Calculated properties

C49 HfSi$_{2}$ (021) | DFT (PBEsol) | surface energy 1.61 J/m²